Simulation summary

H/Si(100)-(2×1) with H-Si-Si-H dimers, etch step (*Si)2SiI2 + HI(g) → (*Si)SiI3 + *SiH (HI breaking the Si-Si back bond; once the site has reacted with 1 HI), 1.18 nm² cell / rev-vdW-DF2//r²SCAN+rVV10 (remark: r2SCAN+rVV10 missed its lab check on barriers) / activation barrier (from the adsorbed state): 1.15 eV / transition-state energy (relative to the separated reactants): 0.91 eV / reverse barrier: 1.49 eV / overall barrier (largest rise from any state to a later one): 1.15 eV
amorphous La2Si2O7, reaction La-O + H2S → La-SH + H-O of one molecule with one La-O bond, at one 2.41 Å bond picked for a low transition state, with the attacked La bonded to 7 O, and the leaving O to 1 Si and 2 La at angles of 97° and 121° to the bond / r²SCAN+rVV10 (remark: barely checked against measurements; a learned potential made the glass; other bonds change too; probably about 0.2 eV too low, to judge by coupled cluster on molecules; the search is unsure in glasses with a metal; includes the molecule's move from another atom, where it may react more easily; the attacked bond doesn't fully break) / activation barrier (from the molecule's lowest state beside the bond): 0.12 eV
fluorinated β-Ga2O3(010) with 11.6×10¹⁴ F/cm², ligand transfer F* + SiBr(CH3)3 → Br* + SiF(CH3)3, which hands Br to a top Ga atom (originally bonded to 3 F and 2 O), 1.37 nm² cell / rev-vdW-DF2//r²SCAN+rVV10 (remark: r2SCAN+rVV10 missed its lab check on barriers; the surface is metastable, as it has a lower form) / activation barrier (from the adsorbed state): 0.47 eV / transition-state energy (relative to the separated reactants): -0.40 eV / reverse barrier (from the adsorbed products): 0.82 eV
hydroxylated α-cristobalite SiO2(101) with 4.9 single silanols per nm², reaction O-CrO2Cl* + H2O → O-CrO2(OH)* + HCl (co-reactant's ligand exchange; following O-H* + CrO2Cl2 → O-CrO2Cl* + HCl; the grafted Cr is bonded to one O of the surface), 1.63 nm² cell / RPBE//r²SCAN+rVV10 (remark: r2SCAN+rVV10 missed its lab check on barriers) / activation barrier (largest rise from a minimum to a saddle): 1.02 eV / transition-state energy (relative to the separated reactants): 0.68 eV / reverse barrier (largest rise from a minimum to a saddle): 0.40 eV / overall barrier (largest rise from any state to a later one, desorption included): 1.02 eV